Calculated properties

r2SCAN ΔSCF on r2SCAN+rVV10 geometries gives a surface In atom (bonded to 3 P, and to N of the adsorbate; 0.4 Å below the adsorbate-free surface's top heavy atom) beside the adsorbed product of the step Ti(NMe2)4 → Ti(NMe2)3* + NMe2* on bare InP(110) surface (adsorbate coverage of 0.68 per nm²) (remark: its lab check passed, but had no case like this; its calibration, in a metal, may not carry over; the product may have lower forms) a BE(In 3d5/2) relative to E_vac of the surface prior to adsorption (single-line experimental calibration) of 449.19 eV.